amorphous InGaZnO4 of low density (5.53 g/cm³), O atom (bonded to 1 In and 3 Zn; 2.46 Å from the defect) at an O vacancy (charge +2; the missing O was bonded to 2 Ga and 3 Zn; nearest metals Zn at 2.1 Å, Ga at 2.2 Å, Zn at 2.4 Å, Zn at 2.4 Å and Ga at 2.8 Å)
functional: HSE06 on r²SCAN geometries
remark: such values missed their lab check; a learned potential made the glass; includes a lasting rearrangement of the glass
¹⁷O quadrupolar coupling constant C_Q: 2.62 MHz